Simulation summary

At the r2SCAN level, YLuHgO₂ (I4mm, no. 107) (lattice fixed to that of YLuAgO₂) shows a ⟨d_NN⟩ of 2.415 angstrom and an average distance from the Hg site to its 22 nearest neighbors of 3.548 angstrom.

According to r2SCAN, Hf₂PtAl₃ (Cmmm, no. 65) (lattice fixed to that of Ti₂PtAl₃) has a ⟨d_NN⟩ of 2.718 angstrom and an average distance from the Hf site to its 12 nearest neighbors of 2.808 angstrom.

According to r2SCAN, TiAg (Pmma, no. 51) (+2.4% (010) biaxial strain, out-of-plane dimension fixed) has a ⟨d_NN⟩ of 2.905 angstrom, a distance from silver to the closest atom in its first coordination shell of 2.905 angstrom and a distance from Ag to its farthest first-shell neighbor of 2.976 angstrom.

At the r2SCAN level, LaPtAs (I4₁md, no. 109) (+3% (110) biaxial strain, out-of-plane dimension fixed) shows a ⟨d_NN⟩ of 2.770 angstrom, a distance from lanthanum to the closest atom in its first coordination shell of 3.256 angstrom and a distance from La to its farthest first-shell neighbor of 3.406 angstrom.

According to r2SCAN, ZrAu₅Sb (P4/mmm, no. 123) (lattice fixed to that of ZrPt₅Sb) has a ⟨d_NN⟩ of 2.755 angstrom and a mean radius of the first coordination shell around the gold site of 2.821 angstrom.

According to r2SCAN, In₃AlN₃As (Cm, no. 8) (lattice fixed to that of Ga₃AlN₃As) has a ⟨d_NN⟩ of 1.979 angstrom.

According to r2SCAN, Y₂Al₂Se (R3̄m, no. 166) (lattice fixed to that of Y₂Ga₂Se) has a ⟨d_NN⟩ of 2.721 angstrom and an average distance from the Al site to its 3 nearest neighbors of 2.411 angstrom.

According to HSE06, AgCuZnSiSe4 (I-4) (+1% biaxial strain in the (100) plane, other dimensions held) has a ⟨d_NN⟩ of 2.396 angstrom, a distance from silicon to the closest atom in its first coordination shell of 2.308 angstrom and a distance from Si to its farthest first-shell neighbor of 2.308 angstrom.

According to HSE06, Ag₂SiSe₃ (P2₁/c, no. 14) (uniaxially strained by -3.6% along [010], zero transverse strain) has a ⟨d_NN⟩ of 2.387 angstrom, a distance from silicon to the closest atom in its first coordination shell of 2.235 angstrom and a distance from Si to its farthest first-shell neighbor of 2.319 angstrom.

At the PBEsol level, Ba4SeTe3 (Cmmm) (on the lattice of Pb4SeTe3) shows a ⟨d_NN⟩ of 3.144 angstrom and an average distance from the Ba site to its 6 nearest neighbors of 3.181 angstrom.

At the PBEsol level, LaLu₂Zn (P4mm, no. 99) (lattice fixed to that of LaSc₂Zn) shows a ⟨d_NN⟩ of 3.044 angstrom and a mean radius of the first coordination shell around the lutetium site of 3.288 angstrom.

At the r2SCAN level, CaMgAu₂ (P4/mmm, no. 123) (+1.2% shear, axes [100] and [001]) shows a ⟨d_NN⟩ of 2.918 angstrom, a distance from gold to the closest atom in its first coordination shell of 2.852 angstrom and a distance from Au to its farthest first-shell neighbor of 3.470 angstrom.

At the r2SCAN level, Ta₂WMoC₄ (P3m1, no. 156) (lattice fixed to that of Ta₂WMoN₄) shows a ⟨d_NN⟩ of 2.181 angstrom and an average distance from the C site to its 6 nearest neighbors of 2.204 angstrom.

At the HSE06 level, chalcopyrite copper gallium telluride (I4̄2d, no. 122) (uniaxially strained by +1.5% along [001], zero transverse strain) shows a ⟨d_NN⟩ of 2.621 angstrom, a distance from tellurium to the closest atom in its first coordination shell of 2.609 angstrom and a distance from Te to its farthest first-shell neighbor of 2.654 angstrom.

At the PBEsol level, NaIBr₆ (R3̄, no. 148) shows a ⟨d_NN⟩ of 2.729 angstrom, a lattice parameter c of 19.07 angstrom and a mean radius of the first coordination shell around the bromine site of 2.687 angstrom.

At the r2SCAN level, Sc₃Ni₂Zn (P4/mmm, no. 123) (lattice fixed to that of Sc₃Pd₂Zn) shows a ⟨d_NN⟩ of 2.833 angstrom and an average distance from the Ni site to its 14 nearest neighbors of 3.022 angstrom.